With PBE+U+D3(BJ), we obtain for trigonal Cu<sub>2</sub>InAlO<sub>4</sub> (11-20) (#164) (6.2 Å thick film) (remark: doubtful: it includes the strain energy of another functional's geometry) a surface energy of 1.2 J/m².
Calculations on orthorhombic YNiSi<sub>3</sub> (100) (#65) (5.8 Å thick film) with GGA-PBE (remark: doubtful: it includes the strain energy of another functional's geometry) yield a surface energy of 1.5 J/m².
In experiments on Co (β (HCP), P63/mmc), the mean surface energy is 2.1 J/m². Calculations on hcp cobalt metal (0001) (7.9 Å thick film) with PET-OMat-S (machine-learned potential) yield a surface energy of 2.1 J/m².
With GGA-PBEsol, we obtain for wurtzite indium(III) nitride (11-20) (#186) (8.8 Å thick film) a surface energy of 1.5 J/m².
Calculations on orthorhombic TiVO<sub>4</sub> (100) (#65) (12.9 Å thick film) with PET-OMat-S (machine-learned potential) yield a surface energy of 0.3 J/m².
With SevenNet-l3i5 (machine-learned potential), we obtain for trigonal CaCd<sub>2</sub>P<sub>2</sub> (11-20) (#164) (4.3 Å thick film) a surface energy of 0.6 J/m².
Calculations on monoclinic In<sub>2</sub>Ga<sub>3</sub>As<sub>4</sub>Sb (010) (#8) (6.3 Å thick film) with PET-OMat-S (machine-learned potential) yield a surface energy of 0.5 J/m².
Calculations on tetragonal Sc<sub>2</sub>AlN<sub>3</sub> (110) (#139) (6.6 Å thick film) with LDA (remark: doubtful: it includes the strain energy of another functional's geometry) yield a surface energy of 1.4 J/m².